Computed values

compound  symmetry  experiment  theory  result
C3H6AgClN4  Pnma  -  HSE06  calculated smallest valence-to-conduction band separation at the same k-point 3.73 eV; calculated Eg^SOC 3.64 eV
InPF₆  R3̄m, no. 166  -  HSE06  calculated smallest valence-to-conduction band separation at the same k-point 6.01 eV; calculated Eg^SOC 5.66 eV
Fr₂TlFeO₄  I4̄, no. 82  -  r2SCAN+U  calculated smallest valence-to-conduction band separation at the same k-point 1.79 eV; calculated Eg^SOC 1.68 eV
Ba2BiInSe5  Cmc21  optical gap 1.4 eV (powder, 298 K, diffuse reflectance)  GW (G0W0 from r2SCAN)  calculated smallest valence-to-conduction band separation at the same k-point 2.37 eV; Z_VBM 0.77; QP weight at the CBM 0.79; calculated Eg^SOC 1.98 eV; calculated Eg^dir (with SOC) 2.23 eV
Fr₂HgPo₂  C2/m, no. 12  -  HSE06  calculated smallest valence-to-conduction band separation at the same k-point 1.86 eV; calculated Eg^SOC 0.96 eV; calculated Eg^dir (with SOC) 1.28 eV
CaCdCl₄  P2/m, no. 10  -  HSE06  calculated smallest valence-to-conduction band separation at the same k-point 5.27 eV; calculated Eg^SOC 5.26 eV
SrPbSiO₄  P2₁2₁2₁, no. 19  -  HSE06  calculated smallest valence-to-conduction band separation at the same k-point 5.04 eV; calculated Eg^SOC 4.58 eV; calculated Eg^dir (with SOC) 4.58 eV
antiferroelectric sodium cyanide  Pmmn, no. 59  -  HSE06  calculated smallest valence-to-conduction band separation at the same k-point 7.09 eV; calculated Eg^SOC 6.85 eV